* a-In–Ga–Zn–O with cation ratio In:Ga:Zn = 5:1:6, In atom (bonded to 6 O; 3.32 Å from the defect) at interstitial H (charge -1; as H on metal; nearest metals In at 1.8 Å, Zn at 2.2 Å, Zn at 2.5 Å, Zn at 3.2 Å and In at 3.3 Å): r²SCAN (remark: not checked against measurements; a learned potential made the glass; usually not the lowest form at this charge; without the cell's charged background, about 0.2 eV higher per unit of positive charge; with the core hole its sign may differ) In 1s BE shift (initial state only) vs. mean In BE of the defect-free film -0.03 eV, defect-induced initial-state shift in the In 1s binding energy of the same atom 0.16 eV
* a-In–Ga–Zn–O with cation ratio In:Ga:Zn = 1:1:4, In atom (with a share of the trapped electrons; neighbours O at 2.12, 2.16, 2.29 and 2.36 Å; nearest metal Zn at 2.80 Å; 4.91 Å from the defect) at an O vacancy holding one H (charge -1; as H on metal; the missing O was bonded to 4 Zn; nearest metals Zn at 1.9 Å, Zn at 2.1 Å, Zn at 2.1 Å, Zn at 2.8 Å and Zn at 3.0 Å): r²SCAN (remark: not checked against measurements; a learned potential made the glass; it may ionize in a larger cell; metals trap two of the electrons, and in HSE06 such forms are almost never as stable as charge +1; without the cell's charged background, about 0.2 eV higher per unit of positive charge; with the core hole its sign may differ) In 1s BE shift (initial state only) vs. mean In BE of the defect-free film 0.03 eV, defect-induced initial-state shift in the In 1s binding energy of the same atom 0.38 eV
* a-InGaZnO4, In atom (bonded to 5 O; 3.17 Å from the defect) at an O vacancy holding one H (charge -1; as H on metal; the missing O was bonded to 1 In, 1 Ga and 1 Zn; nearest metals Zn at 2.0 Å, In at 2.1 Å, Ga at 2.2 Å, Ga at 2.6 Å and Ga at 2.9 Å): r²SCAN (remark: not checked against measurements; a learned potential made the glass; it may ionize in a larger cell; metals trap two of the electrons, and in HSE06 such forms are almost never as stable as charge +1; without the cell's charged background, about 0.2 eV higher per unit of positive charge; with the core hole its sign may differ) In 1s BE shift (initial state only) vs. mean In BE of the defect-free film -0.24 eV, defect-induced initial-state shift in the In 1s binding energy of the same atom -0.01 eV
* amorphous InZnO_x (In/Zn = 1/1), In atom (bonded to 6 O; 2.98 Å from the defect) at an O vacancy holding two H (charge 0; as two H on metals; the missing O was bonded to 2 In and 1 Zn; nearest metals Zn at 1.9 Å, In at 2.0 Å, In at 2.1 Å, In at 3.1 Å and In at 3.4 Å): r²SCAN (remark: not checked against measurements; a learned potential made the glass; includes a lasting rearrangement of the glass; with the core hole its sign may differ) In 1s BE shift (initial state only) vs. mean In BE of the defect-free film -0.61 eV, defect-induced initial-state shift in the In 1s binding energy of the same atom 0.03 eV